r²SCAN+rVV10 with HSE06 band edges gives a P6₃/mmc Co (101̄1)/Pnma Ca₂Si (100) Schottky contact (remark: this method failed a lab check: a barrier's change between two metals on one substrate) an n-type SBH of -0.0100 eV and a p-type SBH of 0.686 eV.

r²SCAN+rVV10 with HSE06 band edges gives HfSiS/1L-SnSe₂ (remark: this method failed a lab check: a barrier's change between two contacts, against spectra) an n-type SBH of 0.206 eV and a p-type SBH of 1.23 eV.

r²SCAN+rVV10 with HSE06 band edges predicts that a Fm3̄m Ag (111)/P4₃2₁2 ZnP₂ (001) Schottky contact (remark: this method failed a lab check: a barrier's change between two metals on one substrate) has an n-type SBH of 0.959 eV and a p-type SBH of 1.17 eV.

r²SCAN+rVV10 with HSE06 band edges predicts that a Cmcm LaRh (010)/P4₂/mnm SnO₂ (110) Schottky contact (remark: this method failed a lab check: a barrier's change between two metals on one substrate) has an n-type SBH of -0.233 eV and a p-type SBH of 3.09 eV.

r²SCAN with HSE06 band edges gives an Os contact on Ge (110) an n-type SBH of 0.332 eV and a p-type SBH of 0.321 eV. In the lab, Os on Ge shows a Schottky barrier for electrons of 0.4 eV (300 K, n-type).

r²SCAN+rVV10 with HSE06 band edges gives a Fm3̄m TaN (100)/P3₁21 Te (101̄0) Schottky contact, lattice match 2 (remark: this method failed a lab check: a barrier's change between two metals on one substrate) an n-type SBH of -0.0332 eV and a p-type SBH of 0.445 eV.

r²SCAN+rVV10 with HSE06 band edges gives a Fm3̄m Au (111)/R3̄m KLuS₂ (0001) Schottky contact (remark: this method failed a lab check: a barrier's change between two metals on one substrate) an n-type SBH of 3.05 eV and a p-type SBH of 0.235 eV.

r²SCAN+rVV10 with HSE06 band edges gives P4/mmm MnAl(001) on Fd-3m CoAl2O4(100) (remark: this method failed a lab check: a barrier's change between two metals on one substrate) an n-type SBH of 2.29 eV and a p-type SBH of 2.80 eV.